Computed values

compound & system & theory & remark & result \\
\hline
CHC(O)CO(ads) → CHCO(ads) + CO(ads) on Ir(100) & - & optB88-vdW//rev-vdW-DF2 & the same calculation in rev-vdW-DF2 missed its lab check & activation barrier from the adsorbed reactant 0.09 eV \\
elementary step NH$_{3}$* → NH$_{2}$* + H* on CH$_{2}$CHCH$_{2}$-covered Rh(211) with 2.8 preadsorbed CH$_{2}$CHCH$_{2}$ per nm² & A = 1.07 nm² & r²SCAN+rVV10//rev-vdW-DF2 & the same calculation in rev-vdW-DF2 missed its lab check on clean surfaces' barriers; the slab's lower magnetic state isn't used & activation barrier from the adsorbed reactant 1.31 eV; reverse activation barrier from the separately adsorbed products 1.46 eV; energy of the transition state relative to the gas-phase reactant 0.28 eV; energy of the transition state less that on the clean surface, both relative to the gas 0.75 eV \\
the reaction CH3CH2OH* → CH2CH2OH* + H* on Ru(0001) precovered with 0.6 cymene per nm² & 1.59 nm² cell, cymene: p-cymene & optB88-vdW//rev-vdW-DF2 & the same calculation in rev-vdW-DF2 missed its lab check on clean surfaces' barriers & activation barrier from the adsorbed reactant 0.77 eV; reverse activation barrier from the separately adsorbed products 0.78 eV \\
AlH$_{3}$(N(CH$_{3}$)$_{3}$)* → AlH$_{3}$* + N(CH$_{3}$)$_{3}$* on Mo(110) precovered with 14.3 Al per nm² & A = 1.12 nm² & r²SCAN+rVV10//rev-vdW-DF2 & the same calculation in rev-vdW-DF2 missed its lab check on clean surfaces' barriers & activation barrier from the adsorbed reactant 0.92 eV; energy of the transition state relative to the gas-phase reactant -1.22 eV \\
formation of SiCl$_{3}$* and H* from SiHCl$_{3}$* on the Co/Si-terminated CoSi(100) slab with Cl preadsorbed at an areal density of 8.5 nm⁻² & A = 1.17 nm² & optB88-vdW//rev-vdW-DF2 & the same calculation in rev-vdW-DF2 missed its lab check on clean surfaces' barriers; the surface itself rearranges; the layer rearranges into a higher form than its reference, and a lower one may exist & activation barrier from the adsorbed reactant 2.49 eV \\
reaction Al(CH3CH(CH2)CH3)Cl* → Al(CH3CH(CH2)CH3)* + Cl* on Al/Cu-terminated θ-CuAl2(101) & - & optB88-vdW//rev-vdW-DF2 & the same calculation in rev-vdW-DF2 missed its lab check & activation barrier from the adsorbed reactant 0.37 eV \\
the reaction CCHCC* → CCCC* + H* on Al/Ru-terminated RuAl(110) & - & r²SCAN+rVV10//rev-vdW-DF2 & the same calculation in rev-vdW-DF2 missed its lab check; the slab's lower magnetic state isn't used & activation barrier from the adsorbed reactant 1.08 eV \\
the reaction Nb(CH3)3Cl2* → Nb(CH3)2Cl2* + CH3* on Si-terminated NbSi2(10-12) precovered with 9.8 H per nm² & 1.53 nm² cell & rev-vdW-DF2 & this method missed its lab check on clean surfaces' barriers; the layer rearranges into a higher form than its reference, and a lower one may exist & activation barrier from the adsorbed reactant 0.19 eV; energy of the transition state relative to the gas-phase reactant -0.90 eV; energy of the transition state less that on the clean surface, both relative to the gas 0.66 eV \\
cleavage of Si$_{3}$H$_{8}$* into SiH$_{3}$SiH$_{2}$SiH$_{2}$* + H* on a CoSi$_{2}$(111) slab terminated by Si and pre-covered by 3.6 CO per nm² & A = 1.12 nm² & rev-vdW-DF2 & this method missed its lab check on clean surfaces' barriers & activation barrier from the adsorbed reactant 0.60 eV; reverse activation barrier from the separately adsorbed products 1.21 eV; energy of the transition state relative to the gas-phase reactant 0.10 eV \\
reaction Ni(EtCp)2* → Ni(EtCp)* + (EtCp)* on Ni/Si-terminated NiSi(111) precovered with 5.2 Cl per nm² & A = 1.54 nm² & r²SCAN+rVV10//rev-vdW-DF2 & the same calculation in rev-vdW-DF2 missed its lab check on clean surfaces' barriers; the layer rearranges into a higher form than its reference, and a lower one may exist; the search may have missed a lower arrangement of the layer; a lower path may have been missed; DFT didn't follow the whole path; the saddle is mainly another motion than the bond's breaking & activation barrier from the adsorbed reactant 0.89 eV \\
decomposition of chemisorbed or physisorbed Hf(NH$_{2}$)Br$_{4}$ to surface-bound Hf(NH$_{2}$)Br$_{3}$ and Br on Hf/N-terminated HfN(100) & - & r²SCAN+rVV10//rev-vdW-DF2 & the same calculation in rev-vdW-DF2 missed its lab check & activation barrier from the adsorbed reactant 0.50 eV \\
reaction Al(N(CH3)2)I* → AlI* + N(CH3)2* on Al/Cu-terminated η2-CuAl(001) (axes b < c < a) & - & optB88-vdW//rev-vdW-DF2 & the same calculation in rev-vdW-DF2 missed its lab check; a lower path, on which other bonds change too, may exist & activation barrier from the adsorbed reactant 1.16 eV \\